Calculated properties

amorphous Ga-Zn oxide (Ga:Zn = 1:1), Ga atom (bonded to 5 O; to 4 O without the defect; 2.43 Å from the defect) at an O vacancy holding two H (charge +2; as one H on metal and a hydroxyl; the missing O was bonded to 2 Ga and 1 Zn; nearest metals Ga at 1.5 Å, Zn at 2.4 Å, Ga at 2.5 Å, Zn at 3.1 Å and Zn at 3.3 Å) / HSE06 on r2SCAN geometries (remark: such values missed their lab check; a learned potential made the glass) / quadrupole coupling C_Q of ⁷¹Ga: -28.2 MHz
Sc-substituted polar orthorhombic HfO₂ with Sc on 6.25% of cation sites and 1.56% of the O sites vacant to compensate it, (001) layer under equibiaxial strain of 0%, one Hf₃₀Sc₂O₆₃ special quasi-random cell, domain-wall-free polarization reversal through the tetragonal phase / r2SCAN+rVV10 (remark: this method missed its lab check; real films switch at far lower fields) / intrinsic coercive field from the path's steepest slope (forward): 15.9 MV/cm / intrinsic coercive field from the path's steepest slope (backward): 15.2 MV/cm
MoN (space group Pnma), V migration by the vacancy mechanism, on Mo's site, paired with a vacancy of Mo, axes b < c < a / PBEsol on r2SCAN geometries (remark: not checked against measurements; the perfect host can distort, which makes this less sure) / solute-vacancy binding energy (positive if they attract): -0.03 eV
the reaction AlHCl2* → AlCl2* + H* on Al-terminated D023-ZrAl3(110) / harmonic transition-state theory on r2SCAN+rVV10//rev-vdW-DF2 (remark: the same calculation in rev-vdW-DF2 missed its lab check on barriers) / log10 of the forward rate constant in s⁻¹ (200 °C): 9.9 / log10 of the forward rate constant in s⁻¹ (300 °C): 10.6 / log10 of the forward rate constant in s⁻¹ (400 °C): 11.1 / log10 of the backward rate constant in s⁻¹ (300 °C, per site at unit coverages): 11.7 / log10 of the reaction probability per collision from the gas (300 °C): 0.0
gaseous n-C4F9, name: nonafluorobutyl radical / binary-encounter-Bethe (BEB) theory on G0W0 levels//ωB97X-D3(BJ) (remark: this method missed its lab check) / peak total electron-impact ionization cross section: 16.0 Å²
α-cristobalite SiO₂(101) slab bearing 4.9 single silanols (≡Si-OH) per square nanometer of surface, loss peak (mostly the O-H stretch of OH bonded to Hf; the lower in wavenumber of 2 such) in the infrared difference spectrum (after less before, reacting groups only, field normal to the surface, 20 cm-1 line width) of the step Hf-O-H* + ZnEt2 → Hf-O-ZnEt* + C2H6 (earlier: HfCl4 binds at O-H and loses Cl as HCl, then H2O replaces the grafted group's Cl with OH, releasing HCl (three times)), in-plane cell area of 1.6 nm² / r2SCAN+rVV10 (remark: not checked against measurements; the product may have lower forms) / infrared intensity lost (per cell, as that of one line of the same height): 10 km/mol
gas-phase proton-transfer reaction Mo(OH)Cl₄ + H₂O → Mo(OH)₂Cl₃ + HCl / r2SCAN-D4//ωB97X-D3(BJ) (remark: the same calculation in ωB97M-V missed its lab check on activation energies; the saddle lies below the separated products) / activation enthalpy at 298 K (from separated reactants, doublet path): -5.6 kJ/mol
the gas-phase abstraction SiH(N(CH3)2)3 + NH2 → SiH(N(CH2)(CH3))(N(CH3)2)2 + NH3 / ωB97X-D3(BJ) / reaction entropy at 298 K and 1 bar: 10.7 J/(mol K) / zero-point contribution to the reaction enthalpy: 4.5 kJ/mol